First-principles data

- CrF6FeNa (space group P321): r2SCAN+U shortest Cr–F bond length 1.92 Å, shortest Fe–F bond length 2.06 Å, shortest Na–F bond length 2.23 Å
- CaCdCl4 (space group P2/m): r2SCAN+rVV10 conduction-band effective mass 0.50 m_0
- LaYMg2 (space group Fm-3m): r²SCAN CIELAB lightness L* 79, CIE 1976 a* coordinate -1, yellowness (b*) 3, chroma (C*_ab) 3
- InLaO8P2 (space group P-3): r²SCAN theoretical min. direct gap 4.85 eV